{"compound": "amorphous indium gallium zinc oxide with an atomic ratio of In:Ga:Zn = 1:2:1", "system": "Ga atom (bonded to 4 O; 3.59 Å from the defect) at an O vacancy holding one H (charge +1; as H on metal; the missing O was bonded to 1 In, 1 Ga and 1 Zn; nearest metals Zn at 2.0 Å, Ga at 2.0 Å, In at 2.9 Å, Ga at 3.1 Å and Ga at 3.2 Å)", "method": "r2SCAN", "remark": "such values missed their lab check; a learned potential made the glass", "quadrupole coupling C_Q of ⁷¹Ga [MHz]": 9.1, "field-gradient asymmetry η": 0.69}
{"compound": "amorphous indium gallium zinc oxide with an atomic ratio of In:Ga:Zn = 2:1:2", "system": "Ga atom (bonded to 5 O; 3.90 Å from the defect) at an O vacancy holding two H (charge +2; as one H on metal and a hydroxyl; the missing O was bonded to 2 In and 1 Zn; nearest metals In at 1.8 Å, Zn at 2.5 Å, Zn at 2.7 Å, In at 2.8 Å and Zn at 3.2 Å)", "method": "HSE06 on r2SCAN geometries", "remark": "such values missed their lab check; a learned potential made the glass; the structure isn't a minimum in HSE06; includes a lasting rearrangement of the glass", "quadrupole coupling C_Q of ⁷¹Ga [MHz]": -18.0}
{"compound": "amorphous In-Ga oxide (In:Ga = 2:1)", "system": "Ga atom (bonded to 4 O; 3.98 Å from the defect) at an O vacancy (charge +2; the missing O was bonded to 4 In; nearest metals In at 2.3 Å, In at 2.3 Å, In at 2.5 Å, In at 2.7 Å and Ga at 3.8 Å)", "method": "HSE06 on r2SCAN geometries", "remark": "such values missed their lab check; a learned potential made the glass", "quadrupole coupling C_Q of ⁷¹Ga [MHz]": -16.0}
{"compound": "amorphous Ga-Zn-O with Ga:Zn = 5:1", "system": "Ga atom (bonded to 5 O; 3.51 Å from the defect) at an O vacancy (charge 0; the missing O was bonded to 3 Ga; nearest metals Ga at 1.5 Å, Ga at 1.6 Å, Ga at 2.3 Å, Ga at 3.4 Å and Ga at 3.4 Å)", "method": "r2SCAN", "remark": "such values missed their lab check; a learned potential made the glass", "quadrupole coupling C_Q of ⁷¹Ga [MHz]": 12.8, "field-gradient asymmetry η": 0.58}